Ni2In3(02-21) [#164], spin-restricted
functional: r²SCAN
work function: 4.28 eV

Ti2TcOs(210) [#225]
functional: r²SCAN
work function: 4.01 eV

Ta6ReAu(001) [#123]
functional: r2SCAN+rVV10
work function: 4.75 eV

Ti5Ge2Si2(100) [#64]
functional: r²SCAN
work function: 4.97 eV

Sc3IrC4(111) [#12]
functional: r²SCAN
work function: 2.85 eV

Sc2RhIn(100) [#225]
functional: r²SCAN
work function: 3.64 eV

Cu3Al(110) [#129]
functional: r²SCAN
work function: 4.67 eV

HfRhSi [Pnma], (112) surface
functional: r²SCAN
work function: 4.35 eV

Nb3N(031) [#62]
functional: LDA
work function: 4.35 eV

1T-tantalum(IV) telluride(0001) [#164]
functional: r2SCAN+D4
work function: 4.51 eV

BaMg5Cu2(103) [#71]
functional: r²SCAN
work function: 3.21 eV

In [Fm-3m], (331) surface
functional: r2SCAN+rVV10
work function: 4.02 eV
experiment: In (I4/mmm): work function 4.09 eV (polycrystal, photoelectric effect)

cobalt digermanide (CoGe2) [#64], (311) facet, spin-restricted
functional: r²SCAN
work function: 4.69 eV

HfTi2Ge(111) [#63]
functional: PBEsol
work function: 3.78 eV

Nb3Te2(001) [#139]
functional: r2SCAN+rVV10
work function: 3.90 eV

Th2Al [I4/mcm], (111) surface
functional: r²SCAN
work function: 3.34 eV